DFT results

Within r2SCAN, a neutral As vacancy (site 4 of 4) in In4AlPAs4 in Cm (30-atom cell, from the pure elements) (remark: doubtful) is found to have a formation energy E_f of 3.10 eV.

Within PET-OMat-S (machine-learned potential), a neutral Sn-site vacancy (V(Sn)) in tetragonal Au4SnY in No. 123 (24-atom supercell, referenced to the pure elements) is found to have a formation energy E_f of 1.18 eV.

triclinic FeMn2Ni4Pt in No. 2 was studied in HLE17, where its magnetization M equals 1.62 μ_B/atom.

Within PET-OMat-S (machine-learned potential), Co3In2O8 in C2/m is found to have an arithmetic mean of the Voigt and Reuss shear moduli of 64.90 GPa, an isotropic Young's modulus in the Voigt–Reuss–Hill (VRH) scheme of 172.1 GPa, a Poisson's ratio from the Hill-averaged bulk and shear moduli of 0.326, a polycrystalline longitudinal sound velocity of 6.287 km s⁻¹, a transverse sound velocity vt of the polycrystalline aggregate of 3.196 km s⁻¹ and a Debye characteristic temperature from elastic data of 483.3 K.

Within r2SCAN+rVV10, substitutional Mn on the Co site (Mn(Co)) (site 2 of 2) in rhombohedral Co4Fe3 in No. 166 (1 of 16 replaced) is found to have a D(E) averaged from about 0.4 eV below to about 0.4 eV above EF of 0.479 states/eV per atom, a spin polarisation near the Fermi level of -47.01 %, a net μ_spin per cell of 65.52 μB and a largest on-site spin moment of 3.281 μB.

Within PET-MAD-S 1.6 (machine-learned potential), Br substituting for Cl in a sheet of Y2GeCl2 (1 in 14) is found to have a substitution energy E_sub of 0.36 eV.

a (10-10)-oriented hexagonal AsRhZr surface in No. 189 (17.2-Å-thick slab) was studied in PBEsol (remark: doubtful: the cell's symmetry or starting geometry may have kept it from a lower structure), where its workfunction equals 3.60 eV.

Within HSE06, a (101) thin film of AgPt4 (~10 Å thick ({531} of the parent cubic lattice), outermost Pt replaced by Rh) (remark: doubtful) is found to have a workfunction of 4.57 eV.